MgLaZnIn2 intermetallic (I-4m2); PBEsol; density of states within about 0.2 eV of the Fermi level 0.288 states/eV per atom; shear modulus (Hill average) 32.47 GPa; Young's modulus (Hill average) 82.29 GPa; elastic constant C11 90.14 GPa; elastic constant C12 43.63 GPa; elastic constant C13 41.85 GPa
CaRh2TlPb (I4mm), at 5 GPa; HSE06; density of states within about 0.2 eV of the Fermi level 0.337 states/eV per atom
Ni2CuZn4 intermetallic (I4/mmm); HSE06; density of states within about 0.2 eV of the Fermi level 0.262 states/eV per atom; elastic constant C11 111.1 GPa; elastic constant C12 123.5 GPa; elastic constant C13 103.6 GPa; elastic constant C33 148.6 GPa; elastic constant C44 70.43 GPa
In4GaAsBi4 (Imm2), on the lattice of In4GaAsSb4; LDA; density of states within about 0.2 eV of the Fermi level 0.059 states/eV per atom
Sc3NiGa2Al3 intermetallic (P-62m); AM05; density of states within about 0.2 eV of the Fermi level 0.309 states/eV per atom
NbWTe4 (P2/m); LDA (VWN); density of states within about 0.2 eV of the Fermi level 0.597 states/eV per atom
Zr3Ir2CuAl3 intermetallic (P-62m); MS2; density of states within about 0.2 eV of the Fermi level 0.357 states/eV per atom
LaPtZn intermetallic (P-6m2); TM; density of states within about 0.2 eV of the Fermi level 0.637 states/eV per atom; mean Fermi velocity 4.670 10⁵ m/s
MgScCu (Cmcm), on the lattice of MgScPt; LDA; density of states within about 0.2 eV of the Fermi level 0.740 states/eV per atom
Zr2NiAu intermetallic (P4mm); revTPSS; density of states within about 0.2 eV of the Fermi level 0.679 states/eV per atom; mean Fermi velocity 3.712 10⁵ m/s
Ta3Ni intermetallic (P4/mmm); PBEsol; density of states within about 0.2 eV of the Fermi level 1.004 states/eV per atom; mean Fermi velocity 3.756 10⁵ m/s; shear modulus (Hill average) 56.68 GPa; Young's modulus (Hill average) 156.2 GPa; elastic constant C11 272.3 GPa; elastic constant C12 219.5 GPa
yttrium arsenide (Y3As2) (R-3m); HSE06; density of states within about 0.2 eV of the Fermi level 0.647 states/eV per atom
copper nickel germanide (Cu3Ni4Ge2) (P-3m1); r2SCAN+rVV10; density of states within about 0.2 eV of the Fermi level 0.539 states/eV per atom
Y2Ni2Ga (Immm), +0.75% biaxial strain in the (001) plane; r2SCAN+rVV10; density of states within about 0.2 eV of the Fermi level 0.614 states/eV per atom; energy relative to the unstrained cell 1.019 meV/atom; mean in-plane stress, positive in tension 1.171 GPa
cerium iron germanide (CeFeGe3) (I4mm), at 5 GPa; SCAN+rVV10 (remark: doubtful: the average over energy may be far from the value at the Fermi level itself, and can even change the other way); density of states within about 0.2 eV of the Fermi level 0.682 states/eV per atom
CaLaIr intermetallic (I4mm); PBEsol (remark: doubtful); density of states within about 0.2 eV of the Fermi level 0.659 states/eV per atom; mean Fermi velocity 2.352 10⁵ m/s